Calculated properties

[r2SCAN+rVV10] film of R-3 CaSnO3(0001) on R-3c LaAlO3(10-11), lattice match 2: interfacial work of separation = 1.46 J m⁻², shortest interatomic distance across the interface = 2.24 Å, interface dipole barrier = -2.45 eV
[r2SCAN] β-Sr2SiO4 (space group P21/c): elastic shear modulus = 50 GPa, Young's modulus (Y) = 127 GPa
[r2SCAN] amorphous B0.7Ge0.3O1.65 on 4H-SiC (remark: a learned potential made the glass): insulator density = 2.29 g/cm3, insulator ε∞ = 2.13
[r2SCAN+rVV10] film of Fm-3m TiN(100) on Ccce AuSn4(010), lattice match 3: interfacial work of separation = 0.914 J m⁻², shortest interatomic distance across the interface = 2.28 Å, contact potential difference (CPD) = -1.45 eV